First-principles data

CsAg2PS4 (I222) | r2SCAN+rVV10 | volume: 25.1 Å³/atom
potassium cobalt sulfide (K2CoS3) (C2/m) | r2SCAN | volume: 26.7 Å³/atom
intermetallic KCd2 (P6/mmm) | r2SCAN | volume: 32.9 Å³/atom
lanthanum osmium iodide (LaOsI) (P-3m1) | r2SCAN+rVV10 | volume: 31.6 Å³/atom